Simulation summary

GeSiO₄ (space group Pmn2₁), (100) slab, 4.2-Å-thick slab | revPBE+D3(BJ) | EA: 6.90 eV
Sc₂Au₂SnGe (space group P4̄m2) | PET-OMat-S (machine-learned potential) | elastic-constant Debye temperature T_D: 249.7 K
TiPtSi₂, thin film exposing the (010) face, ~11 Å thick, indexed on the ordered crystal's axes, outermost Si replaced by Ge | DFT (PBE) | density of electronic states g(E) within roughly 0.2 eV on either side of the Fermi level: 0.719 states/eV per atom
Zr₂TaC₃ (space group P3̄m1), (101̄0) slab, 5.6-Å-thick slab | r2SCAN meta-GGA | calculated band gap: 0.00 eV
Ge₂Sn₃ (space group C2/m), neutral point defect Ge_Sn (next to 3 Ge and 1 Sn), 30-atom simulation cell | r2SCAN meta-GGA | density of electronic states g(E) within roughly 0.4 eV on either side of the Fermi level: 0.062 states/eV per atom
strontium monotelluride, thin film exposing the (001) face, roughly 13 Å in thickness, outermost Sr sites occupied by Ca | r2SCAN meta-GGA | ionization energy: 5.12 eV
In2AlPSb2 (space group P3m1), (11-20) surface, 4.4 Å film | DFT-LDA | ionization energy: 5.35 eV
TiNbCN (space group C2/m), (010) slab, 6.1-Å-thick slab | r2SCAN meta-GGA | work function: 3.63 eV